Q: What does ωB97M-V//ωB97X-D3(BJ) give for the exchange reaction NbF<sub>5</sub>(g) + SiH(CH<sub>3</sub>)<sub>3</sub>(g) → NbHF<sub>4</sub>(g) + SiF(CH<sub>3</sub>)<sub>3</sub>(g) (remark: not checked against measurements)?
A: The reaction enthalpy at 298 K is 2.8 kJ/mol, the Gibbs energy of reaction at 100 °C and 1 bar is -1.2 kJ/mol, the Gibbs energy of reaction at 200 °C and 1 bar is -2.5 kJ/mol, the Gibbs energy of reaction at 300 °C and 1 bar is -3.8 kJ/mol and the Gibbs energy of reaction at 400 °C and 1 bar is -5.2 kJ/mol.

Task: estimate the optB88-vdW//r²SCAN+rVV10 result for the reaction [C2H5O]* + Hf(OtBu)4 → OtBu* + [C2H5O]Hf(OtBu)3 (Hf(OtBu)4 = tetrakis(tert-butoxo)hafnium) at a full inhibitor layer of ethanol (bound by EtOH + OH* → C2H5O* + H2O; 5.9 per nm²) on amorphous HfO<sub>2</sub> with 6.7 OH/nm² (surface cell area 1.19 nm²) (remark: not checked against measurements; from a constrained structure, not a true saddle; one patch of a glass that a learned potential made; the constraint may raise the top).
Answer: transition-state energy (relative to the separated reactants) 1.51 eV

Task: estimate the LDA result for the planar-constrained layered hexagonal phase of Al<sub>0.67</sub>Sc<sub>0.33</sub>N with 8.33% of the cations replaced by Ca and 8.33% of the anions by O (fully relaxed, single Al<sub>28</sub>Sc<sub>16</sub>Ca<sub>4</sub>N<sub>44</sub>O<sub>4</sub> SQS) (remark: the same calculation in HSE06 missed its lab check).
Answer: theoretical band gap (counting any defect levels) 1.42 eV

Task: estimate the RPBE + a wind-force scattering model result for the jump of one solute Co atom into a neighboring W vacancy in W (Im-3m) (2.74 Å jump with fractional vector 0.5, 0.5, 0.5) (remark: the same calculation in r2SCAN missed its lab check; the functionals differ widely; its sign is often wrong in transition metals).
Answer: electron-wind coefficient K, the wind's effective charge times the resistivity (negative if pushed along the electron flow) (current along the jump) -126 μΩ cm

Task: estimate the ωB97M-V//ωB97X-D3(BJ) result for the gas-phase dissociative electron attachment e⁻ + GaH2(NiPr2) → GaH(NiPr2)⁻ + H (remark: not checked against measurements).
Answer: thermochemical threshold energy at 0 K 2.06 eV

Q: What does LAK on r²SCAN geometries give for an O atom (bonded to 2 In, 1 Ga and 1 Zn; 3.99 Å from the defect) at an O vacancy holding one H (charge -1; as H on metal; the missing O was bonded to 2 In and 1 Zn; nearest metals In at 1.7 Å, In at 2.1 Å, Zn at 2.1 Å, In at 3.4 Å and In at 3.5 Å) in amorphous multicomponent oxide with In, Ga and Zn cations in a mole ratio of 4:2:3 (remark: such values missed their lab check; a learned potential made the glass; metals trap two of the electrons, and in HSE06 such forms are almost never as stable as charge +1; the sign means little, as η is near 1)?
A: The quadrupole coupling C_Q of ¹⁷O is -1.51 MHz.

Q: What does rev-vdW-DF2//r²SCAN+rVV10 give for the reaction GaCl2* + F* → Ga vacancy + GaFCl2(g) at a top Ga atom (originally bonded to 5 F) on GaF<sub>3</sub>(01-12) surface at its five-coordinated site (2.01 nm² supercell) (remark: not checked against measurements; a state may be metastable)?
A: The desorption energy of the etch product is 2.83 eV.

Q: What does rev-vdW-DF2//r²SCAN+rVV10 give for the reaction MoCl5 → MoCl4* + Cl* at a full inhibitor layer of ethanol (bound by EtOH + OH* → C2H5O* + H2O; 3.4 per nm²), less one molecule per cell, on amorphous MoO<sub>3</sub> slab with a surface OH density of 4.1 per nm², modeling the native oxide on molybdenum (surface cell area 1.46 nm²) (remark: not checked against measurements; from a constrained structure, not a true saddle; one patch of a glass that a learned potential made; the top may be a constrained point on the way into the layer)?
A: The transition-state energy (relative to the separated reactants) is -0.50 eV and the shift of the transition-state energy by the inhibitor (inhibited less uninhibited surface, each at its best site) is 0.24 eV.

Task: estimate the scalar-relativistic r²SCAN result for the P–Cl pair (neutral atoms, isolated) (unrestricted formalism, lowest electronic state obtained).
Answer: expectation value of S² (1.6 Å apart) 2.01 and expectation value of S² (1.8 Å apart) 2.01

Q: What does PBEsol ΔSCF on r²SCAN+rVV10 geometries give for a C atom (bonded to 3 H and N; one of 4 alike) of intact adsorbed SiMe2(NMe2)2 on SiO<sub>2</sub> (amorphous, dried, strained and exposed Si, free OH: 1.4/nm²) (θ = 0.69 nm⁻²) (remark: not checked against measurements; one small patch, and a learned potential made the glass; the surface is metastable, as it has a lower form)?
A: The core-level C 1s binding-energy shift (relative to C bonded to 3 H and N in gaseous SiMe2(NMe2)2) is 0.80 eV.

Task: estimate the optB88-vdW//rev-vdW-DF2 result for the reaction Mo(OH)* → MoO* + H* on Mo(110) (remark: this method puts whole depositions too far uphill).
Answer: reaction energy (each species adsorbed separately) -1.01 eV

Task: estimate the rev-vdW-DF2//r²SCAN+rVV10 result for the reaction Y(Me2amd)2* + F* → Y vacancy + YF(Me2amd)2(g) (Me2amd = N,N'-dimethylacetamidinate) at a top Y atom (originally bonded to 8 F) on YF<sub>3</sub>(010) (1.66 nm² supercell) (remark: not checked against measurements; a state may be metastable).
Answer: desorption energy of the etch product 4.44 eV

Q: What does ωB97M-V/SMD//B3LYP-D4 give for the second transition state for W–O bond breaking in WO<sub>3</sub> wet etching by aqueous F⁻ (cluster model WO<sub>2</sub>(OH)-OWO<sub>2</sub>OH) (3 further explicit waters, etchant at 1 mol/L, a path on which the metal first binds the new group; at this point: H transfer)?
A: The W-O Wiberg bond order (bond to the leaving group) is 0.28, the intrinsic atomic orbital charge on the central W is 2.09 e and the intrinsic atomic orbital charge on the leaving O is -0.87 e.

Q: What does LAK ΔSCF on r²SCAN geometries give for an O atom (neighbours Ga at 1.80 Å (which has 4 O), Ga at 1.91 Å (5 O), In at 2.18 Å (5 O); 1.93 Å from the defect) at an O vacancy (charge +2; the missing O was bonded to 1 In, 2 Ga and 1 Zn; nearest metals Ga at 2.1 Å, In at 2.2 Å, Ga at 2.3 Å, Zn at 2.4 Å and Ga at 3.6 Å) in a-InGaZnO<sub>4</sub> model prepared by cooling at 270 K/ps (remark: not checked against measurements; a learned potential made the glass; without the cell's charged background, about 0.2 eV higher per unit of positive charge)?
A: The core-level O 1s binding-energy shift (relative to its element's mean in the defect-free film) is 1.07 eV.

Task: estimate the transition-state theory on ωB97M(2)//PBE0-D3(BJ) result for the gas-phase reaction SiH2Me2 → SiMe2 + H2 (remark: not checked against measurements).
Answer: log10 of the high-pressure rate constant in s⁻¹ (200 °C) -17.8, log10 of the high-pressure rate constant in s⁻¹ (300 °C) -12.3 and log10 of the high-pressure rate constant in s⁻¹ (400 °C) -8.5

Task: estimate the binary-encounter-Bethe (BEB) theory on Hartree-Fock orbitals with an ωB97M-V threshold result for gaseous NH2F (name: fluoroamine) (remark: not checked against measurements).
Answer: electron-impact ionization rate coefficient (Maxwellian electrons, kT = 2 eV) 3.2e-17 m³/s, electron-impact ionization rate coefficient (Maxwellian electrons, kT = 3 eV) 3.2e-16 m³/s, electron-impact ionization rate coefficient (Maxwellian electrons, kT = 5 eV) 2.6e-15 m³/s and electron-impact ionization rate coefficient (Maxwellian electrons, kT = 10 eV) 1.7e-14 m³/s

Task: estimate the one-shot HSE06 on r²SCAN+rVV10 orbitals and geometries result for a freestanding (0001)-oriented film of wurtzite ZnO (P63mc, 4 cation layers thick) (2×2 slab, positive and negative faces covered with OH⁻ and H⁺, respectively, at 2 per 36 Å² each) (remark: not checked against measurements; rough, as the bare film leaves this phase).
Answer: energy change from the bare film (per pair of charges put on the faces, taking up H2O, negative if favorable) -1.619 eV

Task: estimate the binary-encounter-Bethe (BEB) theory on Hartree-Fock orbitals with an ωB97M-V threshold result for gaseous GeH2(NH2) (name: amidodihydridogermanium) (remark: not checked against measurements).
Answer: peak total electron-impact ionization cross section 6.99 Å² and electron energy at the peak of the ionization cross section 64 eV

Q: What does transition-state theory with Eckart tunneling on r²SCAN-D4//ωB97X-D3(BJ) give for WCl<sub>5</sub> + HN(CH<sub>3</sub>)<sub>2</sub> → W(N(CH<sub>3</sub>)<sub>2</sub>)Cl<sub>4</sub> + HCl (protonolysis, gas phase) (remark: the same calculation in ωB97M-V missed its lab check on rates; strong spin-orbit coupling is left out)?
A: The log10 of the rate constant in cm³ molecule⁻¹ s⁻¹ (100 °C, high-pressure limit) is -16.1, the log10 of the rate constant in cm³ molecule⁻¹ s⁻¹ (200 °C, high-pressure limit) is -15.7, the log10 of the rate constant in cm³ molecule⁻¹ s⁻¹ (300 °C, high-pressure limit) is -15.4 and the log10 of the rate constant in cm³ molecule⁻¹ s⁻¹ (400 °C, high-pressure limit) is -15.2.

Task: estimate the PBEsol result for As1 Cu1 Pt1 S2 (Cmc2<sub>1</sub>, no. 36) (at the r2SCAN equilibrium geometry, lattice constants ordered a < c < b) (remark: its Fermi surface is small, so slight doping could change this greatly; it has a gap, or nearly one, in some functional, so may be no metal).
Answer: ballistic conductance per area (across the (111) plane) 0.0438 ×10¹⁵ S/m²

Task: estimate the r²SCAN+rVV10 result for W_6 cluster on the clean α-Al<sub>2</sub>O<sub>3</sub>(0001) surface (putative global minimum, unreacted with the surface) (remark: this method missed its lab check).
Answer: binding energy per atom against isolated adatoms (positive if bound) 3.14 eV, energy to detach one atom as an isolated adatom 4.09 eV, energy per atom relative to the bulk metal 2.97 eV, binding energy per atom against free atoms (positive if bound) 5.39 eV, energy to split into adsorbed clusters of 4 and 2 atoms 4.96 eV and energy to split into adsorbed clusters of 3 and 3 atoms 5.00 eV

Q: What does harmonic transition-state theory on rev-vdW-DF2 give for the Langmuir–Hinshelwood step cyclo[CCHCH(O)CHCH](a) + O(a) → cyclo[CCCH(O)CHCH](a) + OH(a) over Ir(211) (remark: this method missed its lab check on barriers)?
A: The log10 of the forward rate constant in s⁻¹ (200 °C, per site at unit coverages) is -1.3, the log10 of the forward rate constant in s⁻¹ (300 °C, per site at unit coverages) is 1.2, the log10 of the forward rate constant in s⁻¹ (400 °C, per site at unit coverages) is 3.0 and the log10 of the backward rate constant in s⁻¹ (300 °C, per site at unit coverages) is 0.7.

Q: What does RPBE//r²SCAN+rVV10 give for the removal of one surface atom as TiCl4(g) on initially bare rutile TiO2(110), after replacing 5.2 O per nm² by 2 Cl each (1.15 nm² cell) (remark: not checked against measurements; a rebuilt layer, which a real surface needn't reach; an upper bound; sensitive to the slab's thickness)?
A: The removal energy (at the easiest site found, with any ligands taken from the surface) is -0.65 eV.

Q: What does RPBE ΔSCF on r²SCAN+rVV10 geometries give for a C atom (bonded to 3 H and S) of intact adsorbed MeSO3H on 0.25 ML O(hcp)/Ru(0001)-(2×2) (θ = 0.99 nm⁻²) (remark: its lab check passed, but had no case like this; at best metastable, as a reacted form is lower)?
A: The core-level C 1s binding energy (from the Fermi level, calibrated to one measured line) is 285.40 eV.

Task: estimate the r²SCAN+rVV10 result for atomic F adsorbed on bare IrO2(110) (coverage 0.83 per nm²) (remark: the thin slab distorts).
Answer: shortest bond from adsorbate F to surface Ir 1.90 Å

Task: estimate the rev-vdW-DF2 result for an adsorbate layer of CH<sub>3</sub> on NiSi<sub>2</sub>(111) with Si termination (supercell area of 1.15 nm²) (remark: not checked against measurements; may be far too high, as forms that rebuild the surface were set aside).
Answer: mean adsorption energy per adsorbate (negative if bound) (10.4 per nm²) -1.99 eV

Task: estimate the HSE06 result for a molybdenum substitutional (Mo<sub>Si</sub>) in diamond cubic silicon (minimum-energy configuration at every charge state).
Answer: change in formation energy at a hydrostatic volume change of -1.5% (charge -1, Fermi level at the valence band top) 40 meV, change in formation energy at a hydrostatic volume change of +1.5% (charge -1, Fermi level at the valence band top) -40 meV and change in formation energy at -1% strain under uniaxial stress along [110] in the most favourable orientation (charge -1, Fermi level at the valence band top) -74 meV

Q: What does harmonic transition-state theory on RPBE//rev-vdW-DF2 give for bond scission in SiHBr* yielding SiBr* + H* on hexagonal MoSi<sub>2</sub>(10-11) terminated by Si atoms?
A: The log10 of the forward rate constant in s⁻¹ (200 °C) is 13.0, the log10 of the forward rate constant in s⁻¹ (300 °C) is 13.1, the log10 of the forward rate constant in s⁻¹ (400 °C) is 13.1 and the log10 of the backward rate constant in s⁻¹ (300 °C, per site at unit coverages) is 8.3.

Task: estimate the HSE06 on r²SCAN geometries result for an O atom (bonded to 1 In and 2 Zn at 1.89 to 2.06 Å) in amorphous multicomponent oxide with In, Ga and Zn cations in a mole ratio of 2:1:1 (melt-quench model no. 7, without defects) (remark: such values missed their lab check; a learned potential made the glass).
Answer: quadrupole coupling C_Q of ¹⁷O 4.08 MHz

Q: What does CCSD(T)//ωB97X-D3(BJ) give for electron-impact dissociative attachment of CFClBr gas forming CFBr and Cl⁻ (remark: not checked against measurements)?
A: The thermochemical threshold energy at 0 K is -1.04 eV.

Task: estimate the r²SCAN+rVV10 result for the S adatom on freestanding monolayer 2H-WS<sub>2</sub> under 2% biaxial tensile strain (remark: not checked against measurements).
Answer: binding energy of the free neutral atom to the sheet (positive if bound) 1.89 eV

Task: estimate the r²SCAN result for a single Cl atom inserted into amorphous WN (in one cell, at the most stable site, with nearby atoms W 2.40, W 2.40, N 2.52, N 2.68, W 3.05 Å away) (remark: a most stable site has a host atom moved to another place, and a lower one may have been missed; a learned potential made the glass).
Answer: vibrational frequency of Cl in the fixed host (lowest of three modes) 173 cm⁻¹, vibrational frequency of Cl in the fixed host (middle of three modes) 261 cm⁻¹ and vibrational frequency of Cl in the fixed host (highest of three modes) 401 cm⁻¹